r2SCAN meta-GGA gives melt-quenched amorphous Al0.38Hf0.33Si0.29OxNy (N/(N+O) = 0.18) (remark: a learned potential made the glass) a static dielectric constant of 11.1.
r2SCAN+rVV10 predicts that melt-quenched amorphous La0.88Si0.12OxNy (N/(N+O) = 0.22) (remark: a learned potential made the glass) has a density of 5.948 g/cm³, a Young's modulus of 76.1 GPa, a mean coordination of the cations of 5.85, a mean bond length of 2.409 Å and a formation energy of -3.10 eV/atom.
r2SCAN with HSE06's shift gives melt-quenched amorphous Ge35Se19Te46 (remark: a learned potential made the glass) a refractive index at 1550 nm of 3.853.
r2SCAN meta-GGA predicts that amorphous Sn70In20Zn10 oxide (remark: a learned potential made the glass) has a static dielectric constant of 15.1.
r2SCAN+rVV10 gives melt-quenched amorphous La2O3-Ta2O5-Al2O3 (35 mol% Ta2O5 and 25 mol% Al2O3, balance La2O3) (remark: a learned potential made the glass) a density of 6.572 g/cm³, a Young's modulus of 104 GPa, a mean coordination of the cations of 6.14, a mean bond length of 2.202 Å and a formation energy of -3.41 eV/atom.
r2SCAN meta-GGA predicts that melt-quenched amorphous HfO2-Al2O3-SiO2-Ta2O5 (24.4 mol% SiO2, 13.4 mol% Al2O3 and 2.9 mol% Ta2O5, balance HfO2) (remark: a learned potential made the glass) has a static dielectric constant of 11.7.
r2SCAN with HSE06's shift gives amorphous Si89Sr11 oxynitride with 87% N (remark: a learned potential made the glass) a calculated Tauc gap of 4.57 eV and a refractive index at 633 nm of 1.966.
r2SCAN+rVV10 gives melt-quenched amorphous Ta2O5-Al2O3-TiO2 (19.8 mol% Al2O3 and 11.3 mol% TiO2, balance Ta2O5) (remark: a learned potential made the glass) a density of 6.515 g/cm³, a Young's modulus of 91.5 GPa, a mean coordination of the cations of 5.33, a mean bond length of 1.922 Å and a formation energy of -3.06 eV/atom.
r2SCAN with HSE06's shift gives melt-quenched amorphous ZnO-GeO2-In2O3-SnO2 (26.2 mol% GeO2, 14.2 mol% SnO2 and 9.3 mol% In2O3, balance ZnO) (remark: a learned potential made the glass) a refractive index at 633 nm of 1.980.
r2SCAN meta-GGA predicts that melt-quenched amorphous ZrO2-Al2O3-HfO2-BaO (24.1 mol% HfO2, 20.5 mol% Al2O3 and 13.3 mol% BaO, balance ZrO2) (remark: a learned potential made the glass) has a static dielectric constant of 15.6.
r2SCAN meta-GGA predicts that amorphous Hf85Ta9Si6 oxide (remark: a learned potential made the glass) has a static dielectric constant of 18.8.
r2SCAN meta-GGA gives amorphous Al60Hf28Si12 oxynitride with 44% N (remark: a learned potential made the glass) a static dielectric constant of 13.1.
r2SCAN with HSE06's shift predicts that melt-quenched amorphous Ga22Ge31Te47 (remark: a learned potential made the glass; this method failed a lab check: Tauc gap, between like materials) has a calculated Tauc gap of 0.635 eV.
r2SCAN with HSE06's shift predicts that melt-quenched amorphous TiO2-WO3 (40 mol% WO3, balance TiO2) (remark: a learned potential made the glass) has a calculated Tauc gap of 4.02 eV and a refractive index at 633 nm of 2.136.
r2SCAN meta-GGA gives melt-quenched amorphous Si0.54N0.46 (2.952 g/cc) (remark: a learned potential made the glass) a static dielectric constant of 10.7.
r2SCAN with HSE06's shift gives amorphous Hf86Lu14 oxide (remark: a learned potential made the glass) a calculated Tauc gap of 5.52 eV and a refractive index at 633 nm of 2.064.
r2SCAN meta-GGA predicts that melt-quenched amorphous MgO-SiO2 (49 mol% SiO2, balance MgO) (remark: a learned potential made the glass) has a formation energy of -2.925 eV/atom.
r2SCAN meta-GGA gives amorphous Ge29Sb22Te49 (remark: a learned potential made the glass) a static dielectric constant of 35.6.
r2SCAN meta-GGA predicts that melt-quenched amorphous Nb2O5-Ta2O5-SiO2 (33.9 mol% Ta2O5 and 16.5 mol% SiO2, balance Nb2O5) (remark: a learned potential made the glass) has a static dielectric constant of 19.0.
r2SCAN with HSE06's shift predicts that melt-quenched amorphous SnO2-ZnO-In2O3-MgO (28.1 mol% ZnO, 10.8 mol% MgO and 8.1 mol% In2O3, balance SnO2) (remark: a learned potential made the glass) has a refractive index at 633 nm of 2.042.
r2SCAN with HSE06's shift predicts that amorphous Sn48Zn38Ga14 oxide (remark: a learned potential made the glass) has a refractive index at 633 nm of 2.050.
r2SCAN+rVV10 predicts that amorphous In39Ga29Zn19Sn13 oxide (remark: a learned potential made the glass) has a density of 6.262 g/cm³, a Young's modulus of 108 GPa, a mean coordination of the cations of 5.16, a mean bond length of 2.050 Å and a formation energy of -1.82 eV/atom.
r2SCAN meta-GGA predicts that melt-quenched amorphous Al2O3-SiO2-TiO2 (29 mol% SiO2 and 26.1 mol% TiO2, balance Al2O3) (remark: a learned potential made the glass) has a static dielectric constant of 9.57.
r2SCAN meta-GGA gives melt-quenched amorphous In2O3-Ga2O3-ZnO-SnO2 (26.4 mol% ZnO, 18.6 mol% SnO2 and 13.2 mol% Ga2O3, balance In2O3) (remark: a learned potential made the glass) a static dielectric constant of 15.2.
r2SCAN meta-GGA predicts that melt-quenched amorphous H17O9Si74 (2.351 g/cc) (remark: a learned potential made the glass) has a static dielectric constant of 12.7.
r2SCAN+rVV10 predicts that melt-quenched amorphous In2O3-ZnO-GeO2-Al2O3 (21 mol% ZnO, 17.7 mol% GeO2 and 4.8 mol% Al2O3, balance In2O3) (remark: a learned potential made the glass) has a density of 6.290 g/cm³, a Young's modulus of 97.7 GPa, a mean coordination of the cations of 5.28, a mean bond length of 2.085 Å and a formation energy of -1.84 eV/atom.
r2SCAN+rVV10 gives melt-quenched amorphous B2O3-ZnO-P2O5 (31.7 mol% B2O3 and 12.2 mol% P2O5, balance ZnO) (remark: a learned potential made the glass) a density of 3.346 g/cm³, a Young's modulus of 53.5 GPa, a mean coordination of the cations of 3.79, a mean bond length of 1.685 Å and a formation energy of -2.21 eV/atom.
r2SCAN with HSE06's shift predicts that amorphous Ta72Te28 oxide (remark: a learned potential made the glass) has a calculated Tauc gap of 4.25 eV and a refractive index at 633 nm of 2.124.
r2SCAN+rVV10 gives melt-quenched amorphous ZnO-SiO2-SnO2-Al2O3 (29.8 mol% SiO2, 16 mol% SnO2 and 6.4 mol% Al2O3, balance ZnO) (remark: a learned potential made the glass) a density of 4.474 g/cm³, a Young's modulus of 99.6 GPa, a mean coordination of the cations of 4.49, a mean bond length of 1.896 Å and a formation energy of -2.26 eV/atom.
HSE06 hybrid DFT predicts that amorphous Si57Ta23Al20 oxide (remark: a learned potential made the glass) has a calculated gap with tail states of 4.95 eV.
r2SCAN with HSE06's shift gives melt-quenched amorphous P13Se87 (remark: a learned potential made the glass) a refractive index at 1550 nm of 2.705.
r2SCAN with HSE06's shift predicts that melt-quenched amorphous Ge13Sb19Sn14Te54 (remark: a learned potential made the glass) has a refractive index at 1550 nm of 5.119.